Calculations on tetragonal CuSbAs2 (space group #122) with r²SCAN+rVV10 yield an energy of formation of 0.06 eV/atom. Calculations on monoclinic MoPNSe3 (space group #12) with r²SCAN+rVV10 yield a calculated band gap of 0.90 eV. Calculations on SrCoRh (space group P4/nmm) with DFT (r2SCAN) yield a bulk modulus of 51 GPa. Calculations on trigonal TlTaTi8Si2C6 (space group #164) with DFT (r2SCAN) yield a bulk modulus of 185 GPa. Calculations on rhombohedral Nb2Se5 (space group #166) with r²SCAN+rVV10 yield an energy of formation of -0.65 eV/atom. With HSE06 with spin-orbit coupling, we obtain for rhombohedral SnPbTe2 (space group #166) a calculated band gap of 0.06 eV. With DFT (r2SCAN), we obtain for the (111) surface of MgOs2O6 (space group P42/mnm) a surface energy of 1.58 J/m2. Calculations on AlSe (space group P63/mmc) (no spin) with r²SCAN+rVV10 yield an energy of formation of -0.82 eV/atom.